According to DFT (r2SCAN), trigonal Sc₂Ti₄O₉ (scandium titanium oxide) (P3̄c1, trigonal) has an E_f of -3.34 eV per atom.
According to DFT (r2SCAN), tetragonal intermetallic Nb₃Mo₅ (P4/mmm, tetragonal) has an E_f of -0.13 eV per atom.